Calculated properties

SrHfSiO5 (C2/c) by r2SCAN+rVV10 → average volume per atom 13.2 Å3/atom
Hf10PdC8S4 (P2/m) by r²SCAN → average volume per atom 14.3 Å3/atom
CaPd2O5 (P-1) by r²SCAN → average volume per atom 13.0 Å3/atom
N8ScTi7 (Fm-3m, no. 225) by r²SCAN → average volume per atom 9.7 Å3/atom